Calculated properties

PBEsol gives MoCs₂OBr₅ in #107 a cell volume per atom of 32.9 Å³/atom.

LAK gives TiY₃O in #221 a DOS near EF (about ±0.2 eV) of 0.758 states/eV per atom, a near-EF spin polarization of -30.12 % and a largest on-site spin moment of 1.500 μB.

vdW-DF2 predicts that ordered Ga₀.₅Al₀.₅Sb in #25 has an electron effective mass m* of 0.03 m_e.

MACE-MPA-0 (machine-learned potential) gives In₄SbPBi₂ in #82 a cell volume per atom of 35.0 Å³/atom.

HSE06 gives NiAs-type scandium monotelluride in #194 (+3% uniaxial strain along [11-20]) (remark: without LO-TO splitting) a highest-frequency Γ mode without LO–TO splitting of 212 cm-1.

r²SCAN gives TiCs₂Cl₄Br₂ in #12 (on the lattice of Cs2HfCl4Br2) a low-frequency dielectric constant of 8.4.

HSE06 predicts that NiZnYGe₂ in #119 has a computed band gap of 0.00 eV.

r²SCAN predicts that RhCsSe₂ in #166 has a length of lattice vector a of 3.917 Å, a lattice parameter c of 23.13 Å, a density of 6.385 g/cc and a mean distance to the closest neighbouring atom of 2.788 Å.